InScSe3 (P63/mmc) / MACE-MPA-0 (machine-learned potential) / G_VRH 12.11 GPa / polycrystalline Young's modulus (Hill) 33.79 GPa / elastic stiffness constant C11 76.18 GPa / elastic stiffness constant C12 68.81 GPa / elastic stiffness constant C13 24.62 GPa / elastic stiffness constant C33 95.47 GPa
Li4CaCdSn2 (R-3m) / GGA-PBE / heat of formation -0.4 eV/atom
Ag3AsSe3 (R3c), biaxially strained by +2.25% in the (0001) plane / GGA-PBEsol (remark: doubtful: the gap is so narrow that the bands may be inverted) / hole effective mass (harmonic mean over directions) 0.367 mₑ
Mo2SSe3 (P-3m1), +1.5% biaxial strain in the (0001) plane / r2SCAN+D3(BJ) / hole effective mass (harmonic mean over directions) 0.866 mₑ
PbIrPAs (P3m1), +1% biaxial strain in the (0001) plane / r2SCAN meta-GGA / lattice strain perpendicular to the (0001) planes -0.613 %
Na2TaNbO6 (P4/m), biaxially strained by +2% in the (001) plane / HSE06@PBE / calculated min. direct gap 3.920 eV
molybdenum trioxide (MoO3), freestanding sheet / vdW-DF / effective mass of electrons 0.66 mₑ
HfSiC2 (Pm) / PET-OMAD-S (machine-learned potential) / volume 12 A^3/atom
Cd3Zn3C2Te2 (Cmm2), +3.6% biaxial strain parallel to (001), zero out-of-plane strain / GGA-PBE (remark: doubtful) / DOS within ~0.2 eV of EF 0.237 states/eV per atom
GeSiCSn (Pmm2), at 3 GPa / LAK / DOS within ~0.2 eV of EF 0.224 states/eV per atom / Fermi-surface average of vF 9.099 10⁵ m/s
Ru2MoSi6 (I4/mmm) / r2SCAN meta-GGA / DOS within ~0.2 eV of EF 0.407 states/eV per atom
Li4AgCl5 (R-3m) / GGA-PBE / a-axis length 3.691 Å / cell parameter along the c axis 46.07 Å / D_calc 2.868 g/cc / average nearest-neighbour interatomic distance 2.606 Å / minimum first-shell coordination distance d_min of Li 2.580 Å / maximum first-shell Li–neighbour separation r_max 2.593 Å